Computed values

Calculations on Ca8Sr3Ba3 (space group C2/m) with r2SCAN meta-GGA yield a v_F,rms of 2.50 ×10⁵ m/s, a bulk resistivity × electron mean free path of 62.4 ×10⁻¹⁶ Ω m², a smallest intraband plasma frequency of 1.35 eV, a largest principal plasma frequency of 1.57 eV, a figure of merit ρλ along the optimal transport axis of 51.3 ×10⁻¹⁶ Ω m² and a ρλ along the worst axis of 78.0 ×10⁻¹⁶ Ω m².